TaAg7S6 [Cm] was studied in hybrid DFT (HSE06), where its calculated least direct gap equals 2.08 eV, its calculated band gap with spin-orbit coupling equals 1.65 eV and its calculated least direct gap with spin-orbit coupling equals 2.07 eV.
Within hybrid DFT (HSE06), W2AcTmN6 [C2/c] (remark: 4f levels left out) is found to have a calculated least direct gap of 3.45 eV, a calculated band gap with spin-orbit coupling of 3.22 eV and a calculated least direct gap with spin-orbit coupling of 3.40 eV.
PtPd3Se4 [P4_2/m] was studied in hybrid DFT (HSE06), where its calculated least direct gap equals 0.83 eV, its calculated band gap with spin-orbit coupling equals 0.31 eV and its calculated least direct gap with spin-orbit coupling equals 0.75 eV.
Within r²SCAN+U, CrCuKF6 [Pnma] is found to have a calculated least direct gap of 2.04 eV.
Within hybrid DFT (HSE06), C12H18Br2N2O2 [P-1] is found to have a calculated least direct gap of 2.69 eV and a calculated band gap with spin-orbit coupling of 2.59 eV.
Within hybrid DFT (HSE06), Li4AmB2O6 [P4_2/mnm] is found to have a calculated least direct gap of 0.53 eV.
Within hybrid DFT (HSE06), MgFeF4 [P-1] is found to have a calculated least direct gap of 4.00 eV.
EuLiFr2I6 [Fm-3m] was studied in hybrid DFT (HSE06), where its calculated least direct gap equals 0.46 eV.
Within hybrid DFT (HSE06), CaFeS2O8 [C2/m] is found to have a calculated least direct gap of 4.05 eV.
Within GW (G₀W₀@r²SCAN), Zn4P6ON12 [I-43m] is found to have a calculated least direct gap of 5.21 eV, a quasiparticle weight at valence top of 0.80, a quasiparticle weight at conduction bottom of 0.83, a calculated band gap with spin-orbit coupling of 5.14 eV and a calculated least direct gap with spin-orbit coupling of 5.21 eV.
IrAg2BaF8 [P2/m] was studied in hybrid DFT (HSE06), where its calculated least direct gap equals 1.66 eV.
Within hybrid DFT (HSE06), TiLa6Ge2S14 [P3] is found to have a calculated least direct gap of 1.43 eV.